r2SCAN+D3(BJ) run on ZrW2S8 (P-3m1) finished: formation energy from the elements = -0.72 eV/atom
optPBE-vdW run on orthorhombic MnCoNi14 (Amm2, #38) (remark: doubtful: it includes the strain energy of another functional's geometry) finished: formation energy from the elements = 0.00 eV/atom
DFT (PBEsol) run on orthorhombic RuNi6Pd2 (Immm, #71) (remark: doubtful) finished: formation energy from the elements = 0.08 eV/atom
HSE06 hybrid DFT run on TiMoGe2Si2 (F222) finished: formation energy from the elements = -0.36 eV/atom
HSE06+D3(BJ) run on rhombohedral Ta4Se3S5 (R3m, #160) (remark: doubtful: it includes the strain energy of another functional's geometry) finished: formation energy from the elements = -1.09 eV/atom
BEEF-vdW run on monoclinic Sr4Hf3TiO11 (Pm, #6) (remark: doubtful: it includes the strain energy of another functional's geometry) finished: formation energy from the elements = -3.24 eV/atom
DFT (PBEsol) run on Mn5Co2Ni5 (C2/m) (remark: doubtful) finished: formation energy from the elements = -0.01 eV/atom
AM05 run on Li3PdGa3Sn2 (P-62m) (remark: doubtful: it includes the strain energy of another functional's geometry) finished: formation energy from the elements = -0.39 eV/atom
RPA@r2SCAN run on rhombohedral LiCoC2O6 (R-3, #148) finished: formation energy from the elements = -1.51 eV/atom
SCAN+rVV10 run on orthorhombic C10H6As4O4 (Fmmm, #69) finished: formation energy from the elements = -0.12 eV/atom
DFT (PBEsol) run on tetragonal BeFe2Si (P4/mmm, #123) finished: formation energy from the elements = -0.42 eV/atom
r2SCAN+rVV10 run on trigonal MoZrSnSe6 (P312, #149) finished: formation energy from the elements = -0.74 eV/atom